* α-gallium(III) oxide (space group R-3c, no. 167), Si_i defect, defect charge of +4: DFT-HSE06 Si-O bond length (6 nearest O atoms) 1.79 angstrom, Si–O stretching force constant for the 6 nearest O neighbors 5.8 eV/Å², Si-Ga bond length (2 nearest Ga atoms) 2.43 angstrom, Si–Ga stretching force constant for the 2 nearest Ga neighbors 10.7 eV/Å²